Computed values

## Tl2GeO3 [Cmc21]
DD-r2SCANH with spin-orbit coupling results
Eg^dir − Eg (DD-r2SCANH): 0.25 eV

## CaGaN [P4/nmm]
r2SCAN+rVV10 results
ΔEf: -0.91 eV atom⁻¹

## Sc5O2(22-1) surface [C2/c]
r2SCAN results
E_surf: 1.20 J m⁻²

## MgS [P63mc], temperature: 300
Boltzmann equation in PET-MAD, on a structure that the potential relaxed and DFT didn't results
ratio of coherences' conductivity κC to total lattice thermal conductivity at 300 K (Boltzmann equation, machine-learned force field): 0.22 %
fractional four-phonon scattering rate Γ4/Γ_tot of heat-carrying phonons at 300 K from the Boltzmann transport equation (BTE) using an ML interatomic potential: 13.6 %
MLIP-BTE mean free path Λ50 at 50% thermal conductivity accumulation at 300 K: 69.3 nm
phonon thermal conductivity along a at 300 K from the BTE with MLIP force constants: 40.97 W/m-K
MLIP-based phonon thermal conductivity in the b direction at 300 K from Boltzmann transport theory: 40.97 W/m-K
κL,c(300 K) from MLIP + phonon BTE: 43.28 W/m-K

## NiCrO4·H2O [C2/c]
r2SCAN+U results
maximum on-site magnetic moment: 1.67 Bohr magnetons
magnetization: 0.00 T
ferromagnetic stabilization energy relative to the lowest competing magnetic order: -15 meV per magnetic atom

## Zr4Zn2O [P4/mmm], spin-orbit: if heavy
phonons alone in r2SCAN, at 300 K results
phonon-limited electrical resistivity at 300 K: 51.32 μΩ·cm
electron MFP at 300 K (r²SCAN, incl. SOC correction if any): 4.0 nm

## CuFeO3 [R-3], temperature: 300
HSE06 results
remark: without scattering by spins
BTE-calculated κ_latt in the direction of easiest heat flow at 300 K (DFT-HSE06): 15.03 W/m-K
mean phonon thermal conductivity κph at 300 K for isotopically pure material (Boltzmann transport, HSE06): 14.89 W/m-K
κL along a at 300 K (HSE06, BTE): 14.70 W/m-K
phononic thermal conductivity κph parallel to the crystallographic b axis at 300 K from the BTE at the HSE06 level: 14.70 W/m-K
BTE-predicted c-direction phonon thermal conductivity κph at 300 K in HSE06: 15.03 W/m-K

## VSO4 [Cmcm]
Boltzmann equation in the hybrid HSE06 results
HSE06 BTE fraction of phonon thermal conductivity arising from intermode tunneling at 300 K: 2.04 %
avg. phonon linewidth/frequency (300 K, BTE, HSE06): 1.23 %

## Sc7Cl12 [R-3]
r2SCAN with the gap of HSE06, with independent particles results
k_film(248 nm): 0.29
refractive index n of the film at 248 nm: 1.73

## Pb2ZrTiO6 [P4mm]
r2SCAN+rVV10 results
compression modulus: 123 GPa
lab value: PbZr0.5Ti0.5O3 (alloy): bulk modulus 76 GPa (ceramic, sample possibly porous)

## NdCrB4 [Pbam]
Meep, on r2SCAN results
wire-grid PER at 365 nm: 28.7 dB
pass-axis transmittance of the wire grid at 365 nm: 65 %

## Ti3GaC4 [Pm-3m], wavelength: 532, thickness: 10
PBEsol, for the best-conducting or the mean polarisation results
remark: above a zero of ε1 at 1.34 eV that is too damped to count
lowest plasmon energy (best-conducting or mean polarization): 11.35 eV

## RuSb [Pnma]
r2SCAN results
theoretical density: 10.00 g/cc
energy relative to competing phases: 65 meV/atom
cohesive energy per atom: 4.57 eV atom⁻¹
total density of states (TDOS) at EF: 0.94 per eV per atom

## 3C-SiC(110) surface
r2SCAN+rVV10 results
E_surf: 3.42 J m⁻²
lab value: SiC (hexagonal, P63mc): mean surface energy 3 J/m²

## Bi2In4O9 [Pbam]
r2SCAN results
ΔEf: -1.59 eV atom⁻¹

## In3SbSe2 [I4/mmm], (110) surface
r2SCAN+rVV10 results
work function Φ: 4.24 eV

## CaSeO3 [R-3]
r2SCAN results
lattice thermal conductivity κa at 300 K from r2SCAN BTE calculations: 1.83 W/m-K
lattice thermal cond. κ_latt ∥ b (T = 300 K, r2SCAN, Boltzmann eq.): 1.83 W/m-K
c-axis κ_lat at 300 K from first-principles Boltzmann transport (r²SCAN): 2.14 W/m-K
κ-weighted median phonon MFP (r2SCAN, BTE, 300 K): 21.8 nm
isotopically pure average lattice thermal conductivity at 300 K (r2SCAN, BTE): 1.94 W/m-K
4ph scattering rate Γ_4ph normalised by the total rate for heat-carrying modes at 300 K (BTE with r2SCAN force constants): 17.7 %

## V3PN [Cmcm]
r2SCAN results
theoretical density: 5.99 g/cc
energy relative to competing phases: 17 meV/atom
cohesive energy per atom: 5.49 eV atom⁻¹
total density of states (TDOS) at EF: 0.63 per eV per atom

## Sc4C3 [I-43d]
strained cells' stresses (r2SCAN+rVV10) results
longitudinal modulus M passed to AMSET: 221 GPa

## Nb4NiGe(310) surface [I422], without spin polarization
r2SCAN results
E_surf: 2.57 J m⁻²

## Cs2Bi2O5(100) surface [Imma]
r2SCAN results
E_surf: 0.24 J m⁻²

## Pd6Cd2B [Fm-3m]
r2SCAN results
total magnetic moment per atom: 0.00 Bohr magnetons per atom

## AuScO2 [P63/mmc]
Boltzmann equation in r2SCAN results
fraction of the phonon thermal conductivity carried by interband tunneling at 300 K (r2SCAN BTE): 1.03 %
ratio of largest to smallest principal lattice thermal conductivity at 300 K from the phonon Boltzmann equation at the r²SCAN level: 1.63
smallest eigenvalue of the κL tensor at 300 K (r2SCAN-BTE): 15.30 W/m-K
r2SCAN average phonon linewidth-to-frequency ratio at 300 K: 1.5 %
κl,avg (300 K, phonon BTE, r2SCAN): 18.52 W/m-K

## LiGdTe2 [R-3m]
r2SCAN results
theoretical density: 5.90 g/cc
energy relative to competing phases: -25 meV/atom
cohesive energy per atom: 4.04 eV atom⁻¹

## SrGa2O4(111) surface [Pnma]
r2SCAN results
E_surf: 1.15 J m⁻²

## Ho3N2Se [P63/mmc]
r2SCAN results
r2SCAN square-wire resistivity ρ (w = 8 nm, T = 300 K): 29.1 μΩ·cm

## spinel MgCr2S4
r2SCAN results
elastic shear modulus: 36 GPa
Young's modulus of elasticity: 94 GPa

## Tl3AsSe3 [R3m]
G0W0 with spin-orbit coupling results
calculated bandgap: 1.26 eV
lab value: band gap 1.3 eV

## Zr10In3Bi3 [P-62m]
r2SCAN+rVV10 results
compression modulus: 108 GPa

## MgGeP2 [I-42d]
Boltzmann equation in r2SCAN results
fraction of the phonon thermal conductivity carried by interband tunneling at 300 K (r2SCAN BTE): 0.93 %
ratio of largest to smallest principal lattice thermal conductivity at 300 K from the phonon Boltzmann equation at the r²SCAN level: 1.14
smallest eigenvalue of the κL tensor at 300 K (r2SCAN-BTE): 22.56 W/m-K
mean fractional phonon linewidth at T = 300 K from r²SCAN Boltzmann transport calculations: 0.67 %
κl,avg (300 K, phonon BTE, r2SCAN): 23.64 W/m-K

## GaGeO2 [R3m]
r2SCAN results
spread of the SC gap Δ(k) over the FS (r2SCAN, incl. any SOC correction): 74 %
London magnetic penetration depth of the defect-free crystal (r2SCAN plus any SOC correction): 44 nm
clean-limit coherence length (r2SCAN, with any SOC correction): 189 nm
λ⟨ω²⟩ (r2SCAN, with any SOC correction): 259 meV²
α²F-weighted log-average phonon energy from r2SCAN, including any correction for SOC: 12.2 meV

## ScHf3Zr2 [P-62m]
r2SCAN results
compression modulus: 96 GPa